Simulation summary

Co1 Cu2 Ru1 (#123), (1 1 0) surface plane, 5.3 Å film
functional: HSE
net magnetic moment: 0.90 μB per atom

MgHf2Ni2, (100) film, about 7 Å thick (on the ordered crystal's own axes), with Ti for the outermost Hf
functional: GGA-PBEsol
net magnetic moment: 0.06 μB per atom

ordered Co₂Si₀.₅Ge₀.₅ (#31)
functional: r²SCAN
net magnetic moment: 0.53 μB per atom

Ba2UMnO6 (Fm-3m)
functional: r²SCAN
net magnetic moment: 0.50 μB per atom